K2Hg3Ge2S8 [C2], +3.38% shear strain between [001] and [010] | PBE0@PBE | theoretical min. direct gap 3.719 eV
LaBiAl2O6 [P4/mmm, #123] | DFT-PBEsol (remark: doubtful) | hole conductivity effective mass (directional harmonic mean) 1.250 m_0
HfSn3O8 [I-42m] | DFT-PBEsol | lowest zone-centre optic mode frequency (negative when imaginary) -117.0 cm^-1 | one-third of the trace of the high-frequency dielectric tensor 5.250 | n_avg (long-wavelength limit, mean over directions) 2.291
TaNbP2 [C2, #5] | SCAN (remark: doubtful: it includes the strain energy of another functional's geometry) | ΔHf -1.02 eV atom⁻¹